{"compound": "Hf2Ta3", "space_group": "C2/m, #12", "system": "(001)-oriented surface, t_film = 8.7 Å", "method": "DFT-HSE06", "density of states within about 0.2 eV of the Fermi level [states/eV per atom]": 0.751}
{"compound": "Ca6Mg2N", "space_group": "Fm-3m, #225", "system": "(111)-oriented surface, t_film = 17.7 Å", "method": "WC", "remark": "doubtful: it includes the strain energy of another functional's geometry", "surface energy [J/m²]": 0.57}
{"compound": "CrRh5", "space_group": "Cmmm, #65", "system": "(010)-oriented surface, t_film = 5.6 Å", "method": "DFT-r2SCAN", "work function [eV]": 4.85}
{"compound": "CdZn4Se2Te3", "space_group": "R3m, #160", "method": "DFT-r2SCAN", "computed band gap [eV]": 0.68}